Computed values

When Pd4Cu3Zn2 (P-3m1) is calculated with DFT-r2SCAN, the dNN(Cu–Cu) is 2.50 Å, the minimum Cu–Zn interatomic distance is 2.50 Å, the minimum Pd–Zn interatomic distance is 2.57 Å and the minimum Pd–Cu interatomic distance is 2.58 Å.
We ran DFT-r2SCAN on Heusler YMgZn2 and found that its minimum Mg–Zn interatomic distance is 2.94 Å and its minimum Y–Zn interatomic distance is 2.94 Å.
When MoIr3Al2 (P4/mmm) is calculated with DFT-r2SCAN, the minimum Ir–Al interatomic distance is 2.57 Å and the minimum Mo–Ir interatomic distance is 2.76 Å.
We ran DFT-r2SCAN on YPdGa5 (P4/mmm) and found that its minimum Pd–Ga interatomic distance is 2.57 Å, its dNN(Ga–Ga) is 2.74 Å and its minimum Y–Ga interatomic distance is 2.97 Å.
When Ba3ZnTiWO9 (P63mc) is calculated with DFT-r2SCAN, the minimum Ti–O interatomic distance is 1.84 Å, the minimum W–O interatomic distance is 1.88 Å, the minimum Zn–O interatomic distance is 2.06 Å and the minimum Ba–O interatomic distance is 2.87 Å.
We ran DFT-r2SCAN on FrF3 (P212121) and found that its dNN(F–F) is 1.71 Å and its minimum Fr–F interatomic distance is 3.05 Å.
When CsH (Cmcm) is calculated with r2SCAN+rVV10, the minimum Cs–H interatomic distance is 3.09 Å.
We ran r2SCAN+rVV10 on PtHI (Ama2) and found that its minimum Pt–H interatomic distance is 1.70 Å and its minimum Pt–I interatomic distance is 2.63 Å.
We ran r2SCAN+U+rVV10 on Cu2GeF8 (C2/m) and found that its minimum Ge–F interatomic distance is 1.80 Å and its minimum Cu–F interatomic distance is 1.85 Å.
We ran r2SCAN+U on TlCdPuBr6 (P-31c) and found that its minimum Cd–Br interatomic distance is 2.79 Å, its minimum Pu–Br interatomic distance is 2.90 Å and its minimum Tl–Br interatomic distance is 3.33 Å.
We ran DFT-r2SCAN on SrSn (Cmcm) and found that its dNN(Sn–Sn) is 2.96 Å and its minimum Sr–Sn interatomic distance is 3.46 Å.
When Cs2CaZnBi2 (Ibam) is calculated with r2SCAN+rVV10, the minimum Zn–Bi interatomic distance is 2.90 Å, the minimum Ca–Bi interatomic distance is 3.17 Å and the minimum Cs–Bi interatomic distance is 3.70 Å.